First-principles data

TaSi2 in P3212, Cu substituting for Ta, 1 in 9
functional: DFT-r2SCAN
unit cell dimension a: 4.752 Å
lattice parameter c: 6.586 Å
average distance from the impurity site to the 10 nearest atoms: 2.673 Å
change in average atomic volume: -0.313 %

YTiCu5Pd in Pmm2
functional: DFT-r2SCAN
average distance d_avg from Cu to the 12 nearest atoms: 2.770 Å

CaCuF6 in R-3, #148
functional: DFT-r2SCAN
D(E) averaged from about 0.4 eV below to about 0.4 eV above E_F: 0.348 states/eV per atom
spin polarization around the Fermi energy: 98.80 %
maximum site-projected spin moment: 0.658 μB

Ti3Ir2Ge3 in P-62m, #189, neutral titanium-on-iridium antisite, 24-atom supercell, referenced to the pure elements
functional: DFT (LDA)
remark: doubtful: it includes the strain energy of another functional's geometry
formation energy E_f: 1.58 eV

InAl2NP2 (100) surface in Imm2, #44, film 7.5 angstroms in thickness
functional: r2SCAN+D4
valence band maximum below the vacuum level: 5.80 eV

Th2S2SeH2 in R-3m, #166, nanosheet, 1-layer
functional: HSEsol
valence band maximum below the vacuum level: 7.87 eV

Li2InGaSe4 in I-4, #82
functional: LC-ωPBE
theoretical max. energy gap near E_F: 7.698 eV
theoretical occupied-unoccupied gap: 7.698 eV

La5Ge2Te in Fmmm, #69, neutral germanium-on-tellurium antisite, 32-atom supercell, referenced to the pure elements
functional: r2SCAN+SOC
remark: doubtful: it includes the strain energy of another functional's geometry
formation energy E_f: 1.45 eV

Ca2Pd2Bi (100) surface in C2/c, #15, film 19.4 angstroms in thickness
functional: MACE-MPA-0 (machine-learned potential)
surface energy γ: 0.69 J m-2

Ti5Co4Cu in P4/mmm, #123
functional: PET-OMat-S (machine-learned potential)
Hill shear modulus: 47.45 GPa
isotropic Young's modulus in the Voigt–Reuss–Hill (VRH) scheme: 128.5 GPa
C11: 193.0 GPa
C12: 120.5 GPa
C13: 124.2 GPa
C33: 192.1 GPa

NaIrS2 (10-10) surface in P-3m1, #164, film 9.4 angstroms in thickness
functional: DFT-HSE06
surface energy γ: 0.94 J m-2

TaAu5 in Amm2, #38, neutral gold monovacancy (site 2 of 5), 36-atom supercell
functional: r2SCAN+rVV10
D(E) averaged from about 0.4 eV below to about 0.4 eV above E_F: 0.486 states/eV per atom

In4Ga2Te3Se3 in Cm, #8, nanosheet, 1-layer
functional: r2SCAN+rVV10
remark: doubtful
electron affinity (EA): 3.98 eV

Hf2S3Se, sheet
functional: r2SCAN+rVV10
electron affinity (EA): 5.03 eV

CdZn2S2Se (11-20) surface in R3m, #160, film 3.9 angstroms in thickness
functional: MVS
theoretical lowest direct bandgap: 3.604 eV

SrCaAg2As2 (11-20) surface in P-3m1, #164, film 4.5 angstroms in thickness
functional: HISS
electron affinity (EA): 2.95 eV

Y6Ge3Se2Te in C2/m, #12
functional: DFT-r2SCAN
unit cell dimension a: 18.31 Å
b lattice parameter: 4.175 Å
lattice parameter c: 8.421 Å

ordered SnS1.5Te0.5, neutral tellurium monovacancy in a sheet, 36-atom supercell, referenced to the pure elements
functional: PET-OMat-S (machine-learned potential)
formation energy E_f: 0.93 eV

BaCaSi (100) surface in Pnma, #62, film 16.9 angstroms in thickness
functional: MACE-MPA-0 (machine-learned potential)
surface energy γ: 0.67 J m-2

Fr2VBr6 in Fm-3m, #225
functional: DFT-HSE06
maximum site-projected spin moment: 1.108 μB

Sc8Sn3GeN2 in Amm2, #38
functional: DFT-r2SCAN
average distance d_avg from Ge to the 9 nearest atoms: 3.010 Å

Cs2TeCl4Br2 (100) surface in I4/mmm, #139, film 11.3 angstroms in thickness
functional: DFT-PBEsol
electron affinity (EA): 3.97 eV

VSb3Se8 in R-3m, #166, nanosheet, 2 layers thick
functional: rVV10
magnetization M: 0.09 μB per atom

TaCr2 in Fd-3m, Au substituting for Cr, 1 in 16
functional: DFT-r2SCAN
D(E) averaged from about 0.4 eV below to about 0.4 eV above E_F: 0.921 states/eV per atom

AlSb in F-43m, Ag substituting for Al, 1 in 27
functional: DFT-PBEsol
remark: doubtful
substitution energy: 1.51 eV

VCo2Ga3 in P4/mmm, #123
functional: DFT-r2SCAN
remark: without LO-TO splitting
highest phonon wavenumber at q = 0 (without LO–TO splitting): 282 1/cm

PtPd4Bi (100) surface in C2/m, #12, film 9.3 angstroms in thickness
functional: rev-vdW-DF2
WF: 4.99 eV

Ge7Sb in R3m, #160
functional: DFT-HSE06
remark: doubtful: the cell and its end members may not have kept one structure
alloy formation energy referenced to the R-3m phases of antimony and germanium: 55.12 meV per atom

Zr2AgZn6 (11-20) surface in P6/mmm, #191, film 7.6 angstroms in thickness
functional: DFT-PBEsol
D(E) averaged from about 0.2 eV below to about 0.2 eV above E_F: 0.762 states/eV per atom

In5AlAs6 in P-1, #2, neutral indium monovacancy (site 3 of 3), 36-atom supercell
functional: DFT-r2SCAN
mean outward displacement of first-shell atoms from the defect site: -0.049 Å
largest displacement magnitude among host-lattice atoms: 1.095 Å

Na2SrPbCl6 in R3, #146, neutral sodium-on-strontium antisite, 40-atom supercell, referenced to the pure elements
functional: MACE-MPA-0+D3(BJ) (machine-learned potential)
formation energy E_f: 3.29 eV

RuZn3 in I4/mmm, #139
functional: DFT-PBEsol
D(E) averaged from about 0.4 eV below to about 0.4 eV above E_F: 0.441 states/eV per atom